With rev-vdW-DF2, we obtain for monoclinic FeSCl in C2/m a mean distance from the Fe site to its 8 nearest neighbours of 2.456 Å.